Simulation summary

4H-silicon carbide in P63mc, pair made of hydrogen at an interstitial site and a silicon vacancy defect, 4H polytype, charge -3, Cs symmetry
functional: HSE06 at r2SCAN's lattice
remark: further local modes may be missing
hydrogen–carbon bond distance in the defect center: 1.104 angstrom